In3SbAs2 [Cmc21] | PBEsol | volume: 30.2 Å³/atom
Li₃PSe₃S [Cm, no. 8] | SevenNet-0+D3(BJ) (machine-learned potential) | volume: 20.9 Å³/atom